DFT results

When a Bi-on-Sn substitution in SnPb3O6 (R-3) (1 in 4) is calculated with AM05 (remark: doubtful: it includes the strain energy of another functional's geometry), the substitutional energy is 2.1 eV. When the (1 0 0) surface plane of BiZrHf (I4mm) (11.2 Å film) is calculated with r2SCAN+SOC, the E_vac − E_F is 3.7 eV. When an isolated sheet of ordered WSe1.5Te0.5 is calculated with DFT-HSE06, the calculated widest gap in the density of states around E_F is 0.319 eV and the calculated energy gap between occupied and unoccupied states is 0.319 eV. We ran DFT-PBEsol on a neutral vacant N site (site 6 of 8) in ordered In0.25Al0.75N (Pm) (32-atom cell) (remark: doubtful: the moment doesn't fit the electron count, so bands are partly filled on this k-mesh) and found that its total spin magnetic moment of the cell is 0.657 Bohr magnetons and its max. atomic spin moment m_s is 0.032 Bohr magnetons.